First-principles data

We ran r2SCAN+rVV10 on a vacuum-separated HfO2 (-111) slab containing 6 cation layers and constructed from the monoclinic structure (space group P21/c) (bare, doped with 2 In for Hf and 1 O vacancy per 44 Å² cell, dopants in the outermost cation layer) (remark: not checked against measurements) and found that its mean effective coordination number of In is 5.35, its mean bond length of In is 2.173 Å, its mean Bader charge of In is 1.92 e, its shortest distance from In to In is 3.34 Å, its shortest distance from In to O vacancy is 2.18 Å and its mean change in the bond vectors far from the dopants is 0.01 Å.